With transition-state theory on RPBE, we obtain for a single Cu adatom on Co(0001) with Ru in a quarter of its top layer (remark: not checked against measurements; the added element's arrangement is assumed) a hopping rate per path in the easiest direction at 25 °C of 9.4e+09 s⁻¹ and a hopping rate per path in the easiest direction at 100 °C of 2.6e+10 s⁻¹.
With r2SCAN+rVV10, we obtain for Mo(CO)6 precursor or reactant on a fluorinated monoclinic ZrO2(-111) surface with 18.0 fluorine atoms per nm² (coverage 0.75 per nm², intact) (remark: the surface is metastable, as it has a lower form; a bond of the surface opens) a net Bader charge of the adsorbate of 0.05 e and a vacuum-level change caused by the adsorbate of -0.49 eV.
With HSE, we obtain for one extra H2O molecule (intact or dissociated into two OH groups) in amorphous In-Ga-Zn-O (In:Ga:Zn = 1:2:1) (at a site beside a void where it rests at charge 0 as two hydroxyls, with O bonded to Ga at 1.94 Å, Zn at 2.23 Å, In at 2.29 Å, and O bonded to Ga at 2.10 Å, Ga at 2.13 Å, Zn at 2.44 Å) (remark: a learned potential made the glass; not checked against measurements, and a related check on crystals missed; one site in one model) an energy change on splitting the molecule into two hydroxyl groups of -0.04 eV.
With r2SCAN on r2SCAN+rVV10 geometries, we obtain for the reaction Si-Si + NH3 → Si-NH2 + H-Si of one molecule with one Si-Si bond in amorphous SiO_x (x = 1.5) in a supercell of composition Si44O66 (at one 2.29 Å bond picked as typical, with the attacked Si bonded to 2 O and 2 Si, and the leaving Si to 1 O and 3 Si at angles of 101°, 104° and 110° to the bond) (remark: barely checked against measurements; the glass is a bond-switching model; other bonds change too; probably about 0.2 eV too low, to judge by coupled cluster on molecules) a relative TS energy ΔETS (w.r.t. the gas-phase reactant and guest-free glass) of 2.90 eV and an activation energy Ea from the lowest-energy pre-reaction state at the bond of 3.31 eV.
Calculations on the reaction Si-O + H2O → Si-OH + H-O of one molecule with one Si-O bond in SiO2 (amorphous, low density) (at one 1.63 Å bond picked for a low transition state, with the attacked Si bonded to 4 O, and the leaving O to 2 Si at an angle of 125° to the bond) with transition-state theory on r2SCAN+rVV10 (remark: not checked against measurements; the glass is a bond-switching model; no tunnelling or back reaction) yield a log10(A/s⁻¹) at 900 °C (ZPE term included in A) of 13.2.
Calculations on the reaction OH* + BuSH → SBu* + H2O (BuSH = butanethiol) on Cu2O(100) with bridging OH at an areal density of 5.6/nm², standing in for copper's native oxide (1.43 nm² cell) with rev-vdW-DF2//r2SCAN+rVV10 (remark: not checked against measurements; the gaseous product is hardly bound there) yield a reaction energy to the adsorbed products, relative to the separated reactants of -0.59 eV.
With r2SCAN with HSE06 band edges, we obtain for the point defect Pb(Y) in cubic Y2O3 (Ia-3, No. 206) (on the 8a site with 6 O neighbours at a mean 2.28 Å) (remark: such peaks were too low in GaN; this method missed its lab check on levels) a vertical emission energy for radiative electron capture by the +1 state of 1.65 eV.
With r²SCAN, we obtain for (Y, Ta) co-doped monoclinic HfO2 (P21/c) with 6.25% Y and 6.25% Ta on the cation sites (stress-free, one quasi-random Hf28Y2Ta2O64 cell) (remark: not checked against measurements) an ε∞ (mean) of 4.57.
Calculations on the Cl adatom on Si-terminated HfSi(210) (lattice parameters b < c < a) with r2SCAN+rVV10//rev-vdW-DF2 (remark: the same calculation in rev-vdW-DF2 missed its lab check) yield a surface binding energy of the adsorbate, Eb (negative if bound) of -4.10 eV and an E_f (vs. HCl(g), H2(g)) of -1.83 eV.
Calculations on the Ge-H cleavage reaction between F⁻(aq) and the Ge(SiH3)2(OH)-H cluster model of SiGe (3 further explicit waters, etchant at 1 mol/L, associative path) with ωB97M-V/SMD//B3LYP-D4 (remark: this method missed its lab check; no saddle was found, so a constrained structure stands in for it) yield a ΔE_elec of TS1 (Ge-F formation) vs. separated reactants of -3.9 kJ/mol.
With r²SCAN, we obtain for an O atom (bonded to 1 Ga and 2 Zn; to 1 Ga and 3 Zn without the defect; 3.48 Å from the defect) at interstitial H (charge -1; as a hydroxyl; nearest metals Ga at 2.3 Å, Zn at 2.3 Å, Zn at 2.4 Å, Zn at 2.6 Å and Zn at 2.7 Å) in amorphous gallium zinc oxide with an atomic Ga:Zn ratio of 1:2 (remark: not checked against measurements; a learned potential made the glass; metals trap two of the electrons, and in HSE06 such forms are almost never as stable as charge +1; includes a lasting rearrangement of the glass; without the cell's charged background, about 0.2 eV higher per unit of positive charge; with the core hole its sign may differ) a ΔEB(O 1s, initial state) with respect to the pristine-film O average of -0.05 eV and an initial-state ΔBE(O 1s) vs. the same atom without the defect of -0.45 eV.
Calculations on Ti(NH3)F adsorbed on the N/Ti-terminated TiN(100) surface with r2SCAN+rVV10//rev-vdW-DF2 (remark: the same calculation in rev-vdW-DF2 missed its lab check) yield an E_form using solid Ti and HF, NH3 and H2 gases as references of -1.93 eV.